When Ni3Sc2Ca in #123 is calculated with HSE06, the mean atomic volume is 17.2 Å^3/atom.
We ran PET-OMat-S (machine-learned potential) on MgCaH2N2 in #58 and found that its shear modulus (VRH average) is 49.37 GPa, its E_VRH is 124.7 GPa, its highest zone-center phonon frequency of the computed cell is 3179 cm-1, its Poisson's ratio from the Hill-averaged bulk and shear moduli is 0.263, its longitudinal sound speed in the polycrystalline material is 7.519 km/s and its transverse wave speed c_T in a polycrystalline solid is 4.266 km/s.
When Ti4S5Se3 in #6 is calculated with rVV10, the theoretical density is 3.924 g cm⁻³, the mean nearest-neighbor separation is 2.467 angstrom, the lattice parameter a is 6.037 angstrom, the lattice constant b is 3.487 angstrom, the lattice parameter c is 11.83 angstrom and the conventional unit cell angle β is 90.56 degrees.
When InSrGeH in #156 is calculated with r2SCAN, the computed lowest direct bandgap is 0.896 eV.
When Zr3S4Te2 in #164 is calculated with N12 (remark: doubtful: it includes the strain energy of another functional's geometry), the formation energy per atom is -1.22 eV per atom.
We ran PET-OMAD-S (machine-learned potential) on Zn2KRbP2 in #164 and found that its K_0 is 39 GPa.
When Al3NiTi2 in #166 (on the lattice of Ti2PdAl3) is calculated with PBEsol+SOC, the D(E) averaged from about 0.2 eV below to about 0.2 eV above E_F is 1.160 states/eV per atom.
When VSbO5 in #129 is calculated with BEEF-vdW, the computed lowest direct bandgap is 2.038 eV.